Within r2SCAN+U, RbFe2F7 [No. 189] is found to have a net magnetization of 0.00 Bohr magnetons per atom.
Cr3IrO8 [No. 65] (double counting: following, kelvin: 600) was studied in PBEsol+DMFT at 600 K, paramagnetic, where its band gap of the paramagnetic state from DMFT equals 0.0 eV, its DMFT long-time local moment along one axis in the paramagnetic state, maximum over sites equals 2.7 μ_B and its largest equal-time local moment along one axis in DMFT equals 2.94 μ_B.
Li2AgSb [No. 216] was studied in DFT-HSE06, where its E_form equals -0.53 eV/atom.
Within HSEsol, Rb2AgCl3 [No. 62] is found to have a theoretical band-gap energy of 4.36 eV.
Within DFT-r2SCAN, MnFeB [Ima2] is found to have an E_form of -0.23 eV/atom.
ScCuSi [No. 194] was studied in DFT-r2SCAN, where its bulk modulus B_0 equals 111 GPa.
K2Ni2Sn(CN)4 [Fmm2] was studied in DFT-r2SCAN, where its E_form equals -0.14 eV/atom.
Within RPBE against the same structure, NaAlS2 [No. 166] (compare: structure) is found to have a RPBE energy above the lower-energy polymorph in the attempt's report of 84 meV per atom.
Within DFT-r2SCAN, MnRhSb [P4/nmm] (remark: the magnetic order is undecided) is found to have a largest atom-resolved magnetic moment of 4.12 μ_B, a net magnetization of 0.00 T, an absolute DOS spin polarization at E_F of 0.0 % and a lowest energy among non-FM spin configurations, referenced to FM of 0.0 meV per magnetic atom. In experiments on MnRhSb (C1_b half-Heusler, F-43m), the saturation moment per atom is 1.21 μB.
Within r2SCAN+rVV10, TlHgCl3 [No. 152] is found to have an E_form of -0.98 eV/atom.
Within DFT-HSE06, YMgAl [No. 189] is found to have a theoretical band-gap energy of 0.00 eV.
Y3Sc2Sn3 [P63/mcm] was studied in DFT-r2SCAN, where its crystallographic density D_x equals 5.63 g cm⁻³, its ΔE vs. competing phases equals -9 meV per atom, its cohesive energy equals 4.61 eV/atom and its D(E_F) equals 0.49 per eV per atom.